- W$_5$Mo$_7$Nb$_2$ (#6): r²SCAN near-Fermi-level density of states (DOS, window half-width ≈ 0.4 eV) 0.456 states/eV per atom, energy relative to the composition-weighted average of NbMo$_6$ and NbW$_6$ in their R$\bar{3}$m forms -1.874 meV atom⁻¹